First-principles data

Within DFT (r2SCAN), Sr on Ga's site in wurtzite GaN (P63mc) (charge -1) is found to have an on-site force constant of Sr along the softest direction of 14.5 eV/Å², a middle eigenvalue of the on-site force-constant matrix of Sr of 15.6 eV/Å² and an on-site IFC of Sr (stiffest axis) of 15.6 eV/Å².